Relaxed structures from a DFT study of Co(CH2CHCH2) adsorbed on Co/Si-terminated CoSi2(110)

They can include metastable forms and reference structures, such as a clean host or a free molecule. Learned potentials proposed many of the starting structures, and made any amorphous part.

A slab (C3Co31H5Si60), relaxed in rev-vdW-DF2 with the first 54 atoms held:
99
Lattice="11.3475 0 0 -3.7825 10.6985 0 0 0 22.5" pbc="T T F"
Co 0 0 6
Si 6.935 0.446 6
Si 9.456 1.337 6
Co 5.043 1.783 6
Si 0.63 2.229 6
Si 3.152 3.12 6
Co -1.261 3.566 6
Si 5.674 4.012 6
Si 8.195 4.904 6
Co 3.783 5.349 6
Si -0.63 5.795 6
Si 1.891 6.687 6
Co -2.522 7.132 6
Si 4.413 7.578 6
Si 6.935 8.47 6
Co 2.522 8.915 6
Si -1.891 9.361 6
Si 0.63 10.253 6
Si 1.261 0.446 7.891
Co 8.195 0.892 7.891
Si 3.783 1.337 7.891
Si 6.304 2.229 7.891
Co 1.891 2.675 7.891
Si 8.826 3.12 7.891
Si 0 4.012 7.891
Co 6.935 4.458 7.891
Si 2.522 4.904 7.891
Si 5.043 5.795 7.891
Co 0.63 6.241 7.891
Si 7.565 6.687 7.891
Si -1.261 7.578 7.891
Co 5.674 8.024 7.891
Si 1.261 8.47 7.891
Si 3.782 9.361 7.891
Co -0.63 9.807 7.891
Si 6.304 10.253 7.891
Co 0 0 9.783
Si 6.935 0.446 9.783
Si 9.456 1.337 9.783
Co 5.043 1.783 9.783
Si 0.63 2.229 9.783
Si 3.152 3.12 9.783
Co -1.261 3.566 9.783
Si 5.674 4.012 9.783
Si 8.195 4.904 9.783
Co 3.783 5.349 9.783
Si -0.63 5.795 9.783
Si 1.891 6.687 9.783
Co -2.522 7.132 9.783
Si 4.413 7.578 9.783
Si 6.935 8.47 9.783
Co 2.522 8.915 9.783
Si -1.891 9.361 9.783
Si 0.63 10.253 9.783
Co 8.186 0.869 11.615
Co 6.953 4.471 11.611
Si -1.315 7.562 11.639
Co 5.652 8.044 11.616
Si 1.265 0.424 11.695
Si 3.793 1.346 11.672
Si 6.313 2.24 11.683
Co 1.883 2.67 11.688
Si 8.834 3.104 11.7
Si -0.013 4.029 11.689
Si 2.532 4.902 11.676
Si 5.047 5.797 11.68
Co 0.625 6.292 11.704
Si 7.553 6.708 11.704
Si 1.353 8.495 11.693
Co -0.593 9.756 11.705
Si 6.317 10.263 11.71
Si 3.748 9.354 11.77
Si 0.571 2.211 13.51
Si 3.229 3.151 13.492
Si 5.741 4.042 13.543
Si 8.145 4.91 13.548
Si 1.988 6.635 13.495
Si 0.691 10.356 13.478
Co 11.343 -0.001 13.583
Si 7.02 0.498 13.58
Si 9.394 1.318 13.573
Co 5.077 1.807 13.554
Co 10.078 3.56 13.57
Co 3.818 5.359 13.558
Si -0.697 5.747 13.573
Co -2.505 7.163 13.551
Si 4.497 7.607 13.581
Si 6.865 8.437 13.575
Si -1.942 9.39 13.592
Co 0.038 8.022 13.676
Co 2.516 8.912 13.767
C 0.402 8.061 15.713
C 1.527 8.997 15.778
C 2.888 8.659 15.854
H 1.265 10.047 15.958
H 0.641 7.051 16.07
H 3.165 7.626 16.078
H -0.515 8.436 16.178
H 3.601 9.415 16.189

A slab (C3Co31H5Si60), relaxed in rev-vdW-DF2 with the first 54 atoms held:
99
Lattice="11.3475 0 0 -3.7825 10.6985 0 0 0 22.5" pbc="T T F"
Co 0 0 6
Si 6.935 0.446 6
Si 9.456 1.337 6
Co 5.043 1.783 6
Si 0.63 2.229 6
Si 3.152 3.12 6
Co -1.261 3.566 6
Si 5.674 4.012 6
Si 8.195 4.904 6
Co 3.783 5.349 6
Si -0.63 5.795 6
Si 1.891 6.687 6
Co -2.522 7.132 6
Si 4.413 7.578 6
Si 6.935 8.47 6
Co 2.522 8.915 6
Si -1.891 9.361 6
Si 0.63 10.253 6
Si 1.261 0.446 7.891
Co 8.195 0.892 7.891
Si 3.783 1.337 7.891
Si 6.304 2.229 7.891
Co 1.891 2.675 7.891
Si 8.826 3.12 7.891
Si 0 4.012 7.891
Co 6.935 4.458 7.891
Si 2.522 4.904 7.891
Si 5.043 5.795 7.891
Co 0.63 6.241 7.891
Si 7.565 6.687 7.891
Si -1.261 7.578 7.891
Co 5.674 8.024 7.891
Si 1.261 8.47 7.891
Si 3.782 9.361 7.891
Co -0.63 9.807 7.891
Si 6.304 10.253 7.891
Co 0 0 9.783
Si 6.935 0.446 9.783
Si 9.456 1.337 9.783
Co 5.043 1.783 9.783
Si 0.63 2.229 9.783
Si 3.152 3.12 9.783
Co -1.261 3.566 9.783
Si 5.674 4.012 9.783
Si 8.195 4.904 9.783
Co 3.783 5.349 9.783
Si -0.63 5.795 9.783
Si 1.891 6.687 9.783
Co -2.522 7.132 9.783
Si 4.413 7.578 9.783
Si 6.935 8.47 9.783
Co 2.522 8.915 9.783
Si -1.891 9.361 9.783
Si 0.63 10.253 9.783
Co 8.22 0.893 11.613
Si -0.043 4 11.644
Co 6.935 4.47 11.616
Si 2.547 4.911 11.628
Co 5.646 8.012 11.598
Co -0.61 9.81 11.614
Si 1.258 0.42 11.725
Si 3.8 1.334 11.697
Si 6.32 2.227 11.694
Si 8.805 3.113 11.678
Si 5.043 5.792 11.687
Co 0.641 6.203 11.71
Si 7.556 6.699 11.694
Si -1.267 7.597 11.689
Si 1.272 8.477 11.698
Si 3.768 9.374 11.701
Si 6.294 10.224 11.674
Co 1.827 2.685 11.826
Si 3.302 3.158 13.445
Co 10.071 3.551 13.483
Co 3.775 5.352 13.513
Si -0.807 5.821 13.494
Co 7.568 10.412 13.524
Si 7.063 0.491 13.579
Si 9.469 1.243 13.582
Co 5.101 1.783 13.572
Si 5.745 4.05 13.565
Si 8.156 4.934 13.569
Si 1.96 6.785 13.551
Co 8.754 7.26 13.574
Si 4.405 7.598 13.563
Si 6.687 8.312 13.647
Co 2.512 8.983 13.57
Si -1.714 9.393 13.595
Si 0.603 10.274 13.564
Si 0.507 2.026 13.695
Co 1.194 4.594 13.742
C 1.171 2.173 15.512
C 1.592 3.608 15.647
H 2.007 1.475 15.668
C 0.664 4.651 15.78
H 2.621 3.805 15.965
H -0.387 4.398 15.951
H 0.357 1.906 16.206
H 0.979 5.604 16.208

A slab (C3Co31H5Si60), relaxed in rev-vdW-DF2 with the first 54 atoms held:
99
Lattice="11.3475 0 0 -3.7825 10.6985 0 0 0 22.5" pbc="T T F"
Co 0 0 6
Si 6.935 0.446 6
Si 9.456 1.337 6
Co 5.043 1.783 6
Si 0.63 2.229 6
Si 3.152 3.12 6
Co -1.261 3.566 6
Si 5.674 4.012 6
Si 8.195 4.904 6
Co 3.783 5.349 6
Si -0.63 5.795 6
Si 1.891 6.687 6
Co -2.522 7.132 6
Si 4.413 7.578 6
Si 6.935 8.47 6
Co 2.522 8.915 6
Si -1.891 9.361 6
Si 0.63 10.253 6
Si 1.261 0.446 7.891
Co 8.195 0.892 7.891
Si 3.783 1.337 7.891
Si 6.304 2.229 7.891
Co 1.891 2.675 7.891
Si 8.826 3.12 7.891
Si 0 4.012 7.891
Co 6.935 4.458 7.891
Si 2.522 4.904 7.891
Si 5.043 5.795 7.891
Co 0.63 6.241 7.891
Si 7.565 6.687 7.891
Si -1.261 7.578 7.891
Co 5.674 8.024 7.891
Si 1.261 8.47 7.891
Si 3.782 9.361 7.891
Co -0.63 9.807 7.891
Si 6.304 10.253 7.891
Co 0 0 9.783
Si 6.935 0.446 9.783
Si 9.456 1.337 9.783
Co 5.043 1.783 9.783
Si 0.63 2.229 9.783
Si 3.152 3.12 9.783
Co -1.261 3.566 9.783
Si 5.674 4.012 9.783
Si 8.195 4.904 9.783
Co 3.783 5.349 9.783
Si -0.63 5.795 9.783
Si 1.891 6.687 9.783
Co -2.522 7.132 9.783
Si 4.413 7.578 9.783
Si 6.935 8.47 9.783
Co 2.522 8.915 9.783
Si -1.891 9.361 9.783
Si 0.63 10.253 9.783
Co 8.226 0.914 11.599
Si -0.019 3.996 11.63
Co 6.951 4.454 11.637
Si 2.554 4.913 11.634
Co 5.62 8.03 11.614
Co -0.635 9.808 11.594
Si 1.248 0.437 11.693
Si 3.801 1.322 11.69
Si 6.318 2.219 11.693
Co 1.891 2.673 11.655
Si 8.84 3.135 11.704
Si 5.057 5.794 11.678
Si 7.517 6.708 11.662
Si -1.285 7.566 11.738
Si 1.257 8.482 11.723
Si 3.768 9.398 11.686
Si 6.307 10.246 11.694
Co 0.645 6.233 11.858
Si 3.302 3.052 13.524
Co -1.23 3.594 13.518
Co 3.806 5.338 13.481
Co 8.604 7.288 13.528
Co 2.501 9.169 13.541
Si -1.83 9.431 13.527
Si 7.181 0.58 13.63
Si 9.481 1.343 13.566
Co 5.125 1.649 13.576
Si 0.581 2.131 13.569
Si 5.702 3.969 13.553
Co 1.368 4.302 13.586
Si 8.192 4.964 13.553
Si 4.341 7.639 13.585
Si 0.461 10.213 13.601
Co 7.562 10.596 13.572
Si -0.757 5.85 13.691
Si 1.974 6.838 13.717
Si 6.638 8.454 13.652
C -0.281 6.647 15.384
H -0.563 7.711 15.427
C 1.541 4.956 15.509
C 1.221 6.439 15.472
H 2.556 4.764 15.888
H 0.821 4.367 16.102
H -0.816 6.114 16.191
H 1.692 7.03 16.28

A slab (C3Co31H5Si60), relaxed in rev-vdW-DF2 with the first 54 atoms held:
99
Lattice="11.3475 0 0 -3.7825 10.6985 0 0 0 22.5" pbc="T T F"
Co 0 0 6
Si 6.935 0.446 6
Si 9.456 1.337 6
Co 5.043 1.783 6
Si 0.63 2.229 6
Si 3.152 3.12 6
Co -1.261 3.566 6
Si 5.674 4.012 6
Si 8.195 4.904 6
Co 3.783 5.349 6
Si -0.63 5.795 6
Si 1.891 6.687 6
Co -2.522 7.132 6
Si 4.413 7.578 6
Si 6.935 8.47 6
Co 2.522 8.915 6
Si -1.891 9.361 6
Si 0.63 10.253 6
Si 1.261 0.446 7.891
Co 8.195 0.892 7.891
Si 3.783 1.337 7.891
Si 6.304 2.229 7.891
Co 1.891 2.675 7.891
Si 8.826 3.12 7.891
Si 0 4.012 7.891
Co 6.935 4.458 7.891
Si 2.522 4.904 7.891
Si 5.043 5.795 7.891
Co 0.63 6.241 7.891
Si 7.565 6.687 7.891
Si -1.261 7.578 7.891
Co 5.674 8.024 7.891
Si 1.261 8.47 7.891
Si 3.782 9.361 7.891
Co -0.63 9.807 7.891
Si 6.304 10.253 7.891
Co 0 0 9.783
Si 6.935 0.446 9.783
Si 9.456 1.337 9.783
Co 5.043 1.783 9.783
Si 0.63 2.229 9.783
Si 3.152 3.12 9.783
Co -1.261 3.566 9.783
Si 5.674 4.012 9.783
Si 8.195 4.904 9.783
Co 3.783 5.349 9.783
Si -0.63 5.795 9.783
Si 1.891 6.687 9.783
Co -2.522 7.132 9.783
Si 4.413 7.578 9.783
Si 6.935 8.47 9.783
Co 2.522 8.915 9.783
Si -1.891 9.361 9.783
Si 0.63 10.253 9.783
Co 8.17 0.89 11.613
Co 1.871 2.671 11.614
Co 6.962 4.469 11.597
Si -1.286 7.571 11.627
Co 5.673 8.011 11.616
Si 1.304 8.482 11.644
Si 1.243 0.449 11.697
Si 3.785 1.363 11.726
Si 6.314 2.257 11.674
Si 8.84 3.107 11.701
Si -0.011 4.005 11.698
Si 2.528 4.885 11.689
Si 5.052 5.782 11.694
Co 0.62 6.279 11.71
Si 7.566 6.69 11.687
Si 3.803 9.369 11.678
Si 6.288 10.255 11.694
Co -0.566 9.797 11.825
Si -2.041 9.323 13.445
Co 5.04 2.071 13.524
Si 2.068 6.659 13.494
Co -2.514 7.129 13.513
Co 2.537 8.931 13.483
Co 11.289 0 13.572
Si 6.921 0.541 13.582
Si 9.328 1.292 13.579
Si 0.657 2.207 13.564
Si 2.973 3.088 13.596
Co 10.097 3.498 13.57
Si 5.923 4.171 13.648
Si 8.204 4.884 13.563
Co 3.854 5.22 13.574
Si -0.699 5.697 13.551
Si 4.452 7.548 13.569
Si 6.863 8.431 13.565
Co 0.068 7.888 13.742
Si 0.753 10.457 13.695
C 0.084 10.309 15.509
C -0.328 8.871 15.646
H 3.023 0.301 15.656
C 0.61 7.836 15.776
H 1.661 8.097 15.944
H -1.354 8.666 15.967
H 0.308 6.879 16.206
H 0.89 10.586 16.209

A slab (C3Co31H5Si60), relaxed in rev-vdW-DF2 with the first 54 atoms held:
99
Lattice="11.3475 0 0 -3.7825 10.6985 0 0 0 22.5" pbc="T T F"
Co 0 0 6
Si 6.935 0.446 6
Si 9.456 1.337 6
Co 5.043 1.783 6
Si 0.63 2.229 6
Si 3.152 3.12 6
Co -1.261 3.566 6
Si 5.674 4.012 6
Si 8.195 4.904 6
Co 3.783 5.349 6
Si -0.63 5.795 6
Si 1.891 6.687 6
Co -2.522 7.132 6
Si 4.413 7.578 6
Si 6.935 8.47 6
Co 2.522 8.915 6
Si -1.891 9.361 6
Si 0.63 10.253 6
Si 1.261 0.446 7.891
Co 8.195 0.892 7.891
Si 3.783 1.337 7.891
Si 6.304 2.229 7.891
Co 1.891 2.675 7.891
Si 8.826 3.12 7.891
Si 0 4.012 7.891
Co 6.935 4.458 7.891
Si 2.522 4.904 7.891
Si 5.043 5.795 7.891
Co 0.63 6.241 7.891
Si 7.565 6.687 7.891
Si -1.261 7.578 7.891
Co 5.674 8.024 7.891
Si 1.261 8.47 7.891
Si 3.782 9.361 7.891
Co -0.63 9.807 7.891
Si 6.304 10.253 7.891
Co 0 0 9.783
Si 6.935 0.446 9.783
Si 9.456 1.337 9.783
Co 5.043 1.783 9.783
Si 0.63 2.229 9.783
Si 3.152 3.12 9.783
Co -1.261 3.566 9.783
Si 5.674 4.012 9.783
Si 8.195 4.904 9.783
Co 3.783 5.349 9.783
Si -0.63 5.795 9.783
Si 1.891 6.687 9.783
Co -2.522 7.132 9.783
Si 4.413 7.578 9.783
Si 6.935 8.47 9.783
Co 2.522 8.915 9.783
Si -1.891 9.361 9.783
Si 0.63 10.253 9.783
Co 8.225 0.896 11.612
Co 1.924 2.682 11.615
Si 4.999 5.787 11.637
Co 0.635 6.255 11.617
Si 7.584 6.682 11.633
Co -0.664 9.792 11.599
Si 1.249 0.465 11.7
Si 3.773 1.306 11.674
Si 6.31 2.187 11.712
Si 8.849 3.121 11.701
Si 0.023 4.011 11.692
Si 2.513 4.904 11.692
Si -1.268 7.568 11.694
Co 5.684 7.985 11.704
Si 1.248 8.486 11.69
Si 3.779 9.382 11.685
Si 6.319 10.261 11.694
Co 6.859 4.459 11.83
Co 5.067 1.457 13.519
Si 8.334 4.915 13.457
Co 3.797 5.35 13.494
Co 8.804 7.118 13.522
Si 4.237 7.642 13.519
Co -0.003 0.07 13.568
Si 7.145 0.494 13.613
Si 9.443 1.365 13.561
Si 0.769 2.278 13.583
Si 3.181 3.03 13.577
Co -1.19 3.573 13.574
Si -0.557 5.839 13.561
Si 1.862 6.734 13.562
Si 6.983 8.591 13.555
Co 2.439 9.08 13.568
Si -1.909 9.365 13.564
Si 5.576 3.754 13.679
Si 0.357 10.079 13.663
Co 6.237 6.438 13.762
C 6.052 4.016 15.532
C 5.701 5.47 15.639
H 7.11 3.803 15.746
H 4.64 5.673 15.843
C 6.61 6.515 15.832
H 7.654 6.288 16.064
H 5.417 3.387 16.175
H 6.25 7.473 16.213
